Within r2SCAN+rVV10, the reaction C6H9* + H2O → BuCCH + OH* at a full inhibitor layer of 1-hexyne (bound by BuCCH → C6H9* + ½ H2; 6.1 per nm²) on bare Cu(111) (1.48 nm² cell) is found to have a Bader charge on the reacting C atom in the transition state of -0.59 e, a Bader charge on the reacting O atom in the transition state of -1.12 e and a Bader charge on the reacting H atom in the transition state of 0.39 e.
Within transition-state theory on ωB97M-V//r2SCAN+rVV10, the reaction MoCl5 → MoCl4* + Cl* on OH-terminated monoclinic HfO₂(-111) (2.3 terminal and 2.3 bridging OH nm⁻²) (A = 1.31 nm², P = 10 Pa) (remark: r2SCAN+rVV10 missed its lab check on sticking probabilities; a higher saddle may lie on the way; an unconfirmed saddle; from a constrained structure, not a true saddle; other bonds change too; the saddle covers only part of the step; the saddle may be that of another motion) is found to have a log k_b (base 10, backward reaction, s⁻¹) at 250 °C of 4.3.
Within r2SCAN+rVV10, tetrakis(dimethylamido)hafnium adsorbed on a full inhibitor layer of dichlorodimethylsilane (bound by SiMe2Cl2 → SiC2H6* + 2 Cl*; 2.0 per nm²), less one molecule per cell, on clean W(110) (A = 1.48 nm² per cell) is found to have a minimum interatomic distance between H of the adsorbed molecule and W of the substrate surface of 2.21 Å, a height of the precursor Hf atom above the topmost heavy atom of the undisturbed layer of 1.6 Å and a net Bader charge of the adsorbed molecule of 0.06 e.
Within transition-state theory on r2SCAN+rVV10, the reaction [C6H6N]* + TiI4 → I* + [C6H6N]TiI3* at a full inhibitor layer of aniline (bound by aniline → C6H6N* + ½ H2; 4.5 per nm²) on TiN(100) (clean surface) (A = 1.78 nm², P = 10 Pa) (remark: not checked against measurements; a higher saddle may lie on the way; a product has no bond to the surface, and might desorb; from a constrained structure, not a true saddle; other bonds change too; with estimated vibrations) is found to have a log k_b (base 10, backward reaction, s⁻¹) at 400 °C of 1.0.
Within optB88-vdW//r2SCAN+rVV10, a full inhibitor layer of pyridine (bound by pyridine → pyridine*) on disordered RuO₂ layer on Ru(0001), with 3.8 OH per nm² (a model of ruthenium's native oxide) (1.9 molecules per nm² in a 1.57 nm² surface cell) (remark: r2SCAN+rVV10 missed its lab check on layers' densities and losses; its electronic state is in doubt; one more molecule would fit; one patch of a glass that a learned potential made) is found to have an average reaction energy per molecule of -1.45 eV.
Within transition-state theory on optB88-vdW//r2SCAN+rVV10, the reaction [C6H5O]* + Hf(NMe2)4 → NMe2* + [C6H5O]Hf(NMe2)3* (Hf(NMe2)4 = tetrakis(dimethylamido)hafnium) at a full inhibitor layer of phenol (bound by phenol → C6H5O* + ½ H2; 2.5 per nm²), less one molecule per cell, on clean Ru(0001) (A = 1.57 nm², P = 10 Pa) (remark: not checked against measurements; an unconfirmed saddle; with estimated vibrations) is found to have a log10 of the net rate per site in s⁻¹ at 150 °C, ignoring competing reactions of -3.8, a log10 of the net rate per site in s⁻¹ at 250 °C, ignoring competing reactions of -4.4 and a log10 of the net rate per site in s⁻¹ at 350 °C, ignoring competing reactions of -4.7.
Within rev-vdW-DF2//r2SCAN+rVV10, HfCl4 adsorbed on a full inhibitor layer of phenol (bound by phenol + OH* → C6H5O* + H2O; 4.1 per nm²) on a-SiO₂ slab with 4.1 surface OH per nm² (A = 1.45 nm² per cell) (remark: not checked against measurements; one patch of a glass that a learned potential made; the slab has a lower form) is found to have a molecular ΔE_ads (negative for binding) of -0.46 eV.
Within transition-state theory on optB88-vdW//r2SCAN+rVV10, MoCl5 adsorbed on a full inhibitor layer of butyltrihydroxysilane (bound by Si(nBu)(OH)3 → SiC4H11O3* + ½ H2; 5.2 per nm²) on bare Mo(110) (1.54 nm² cell, gas at 10 Pa) (remark: not checked against measurements; each molecule is taken to wait as the bound ion; the adsorbed precursor is ionized, so this holds only at about one per cell; the reference layer relaxed to a lower form; with estimated vibrations) is found to have a common logarithm of the fraction of sites occupied by the intact molecule at equilibrium at 400 °C, disregarding reactions of -1.5.
The reaction Hf(MeCp)2Me(OMe) → C14H19HfO* + H* (by C-H scission; Hf(MeCp)2Me(OMe) = methoxo(methyl)bis(methylcyclopentadienyl)hafnium) on clean (001) surface of C54-type TiSi₂ (A = 1.57 nm² per cell) was studied in r2SCAN+rVV10 (remark: this method missed its lab check on barriers; the saddle may be that of another motion; the slab has a lower form), where its energy of the transition state with respect to the separated reactants equals -1.58 eV and its largest barrier from a minimum on the path itself equals 0.72 eV.
Within transition-state theory on HSE06-D3(BJ)//r2SCAN+rVV10, the reaction N-H* + Si(nPr)(OMe)3 → N-Si(nPr)(OMe)2* + MeOH (Si(nPr)(OMe)3 = trimethoxy(propyl)silane) on AlN(0001) with three NH₂ and one NH₃ per four surface Al atoms (A = 1.00 nm², P = 10 Pa) (remark: r2SCAN+rVV10 missed its lab check on sticking probabilities; a higher saddle may lie on the way; an unconfirmed saddle; from a constrained structure, not a true saddle; the polar slab has an unscreened field) is found to have an Arrhenius activation energy referenced to the adsorbed state at 250 °C of 2.07 eV, a log10 of the rate constant from the adsorbed state in s⁻¹ at 250 °C of -11.0, a log k_b (base 10, backward reaction, s⁻¹) at 250 °C of 1.1 and a log10 of the reactive sticking coefficient at 250 °C of -22.5.
The reaction Si-H* + Hf(NEtMe)4 → Si-Hf(NEtMe)3* + HNEtMe (Hf(NEtMe)4 = tetrakis(ethylmethylamido)hafnium) on Si(110):H with one Si–H bond per top-layer atom (A = 1.25 nm² per cell) was studied in rev-vdW-DF2//r2SCAN+rVV10 (remark: not checked against measurements; crowded by its periodic images), where its reaction energy from the separated reactants to the separated products equals -0.10 eV.
Within transition-state theory on rev-vdW-DF2//r2SCAN+rVV10, the reaction C4H9S* + H2O → BuSH + OH* at a full inhibitor layer of butanethiol (bound by BuSH + OH* → C4H9S* + H2O; 5.7 per nm²) on wurtzite CoO(0001) with 5.7 bridging OH per nm² (a model of cobalt's native oxide) (1.40 nm² cell, gas at 10 Pa) (remark: r2SCAN+rVV10 missed its lab check on layers' densities and losses; includes a rearrangement of the surface; may be too slow, as its settled product isn't used; this method nearly closes the oxide's gap) is found to have a log10 of the net rate per site in s⁻¹ at 150 °C, ignoring competing reactions of -7.8, a log10 of the net rate per site in s⁻¹ at 250 °C, ignoring competing reactions of -5.0, a log10 of the net rate per site in s⁻¹ at 350 °C, ignoring competing reactions of -3.2 and a log10 of the net rate per site in s⁻¹ at 450 °C, ignoring competing reactions of -2.1.